DFT results

Q: What does DFT-r2SCAN give for α-CdP2?
A: The total magnetic moment per atom is 0.00 μB/atom.

Task: estimate the r2SCAN+rVV10 result for the titanium molybdenum telluride Ti4MoTe4 in I4/m.
Answer: total magnetic moment per atom 0.00 μB/atom

Task: estimate the DFT-r2SCAN result for the praseodymium iridium oxide Pr6IrO12 in R-3 (remark: 4f moments left out; the magnetic order is undecided).
Answer: total magnetic moment per atom 0.16 μB/atom

Q: What does DFT-r2SCAN give for Sr3PtZn3 in C2/m?
A: The total magnetic moment per atom is 0.00 μB/atom.

Task: estimate the DFT-r2SCAN result for HgCd4 in I4/mmm.
Answer: total magnetic moment per atom 0.00 μB/atom

Q: What does DFT-r2SCAN give for Ga3SiCN3 in P3m1?
A: The total magnetic moment per atom is 0.00 μB/atom.

Task: estimate the DFT-r2SCAN result for intermetallic Ta7Mo5 in Cmmm.
Answer: total magnetic moment per atom 0.00 μB/atom

Q: What does DFT-r2SCAN give for the calcium hafnium nitride CaHfN2 in R-3m?
A: The total magnetic moment per atom is 0.00 μB/atom.

Q: What does DFT-r2SCAN give for ErHPo in P-6m2 (remark: 4f moments left out)?
A: The total magnetic moment per atom is 0.00 μB/atom.

Q: What does DFT-r2SCAN give for the strontium iridium phosphide SrIrP in P2_13?
A: The total magnetic moment per atom is 0.00 μB/atom.

Task: estimate the r2SCAN+rVV10 result for KTlGeSe3 in C2/m.
Answer: total magnetic moment per atom 0.00 μB/atom

Q: What does DFT-r2SCAN give for the yttrium copper arsenide YCuAs2 in P4/nmm?
A: The total magnetic moment per atom is 0.00 μB/atom.